{"formula": "Hf diffusion along the coincidence interface of Cu(111) with Ti-terminated TiN(111)", "case": "matched at 4:3 surface cells, rotated by 30°, TiN strained by -2.4% and -2.4%", "xc": "RPBE", "remark": "the same calculation in r2SCAN missed its lab check; an idealized interface", "Hf_Cu–V_Cu pair migration barrier along [-101] [eV]": 0.69, "Hf_Cu–V_Cu pair migration barrier along [1-21] [eV]": 0.69}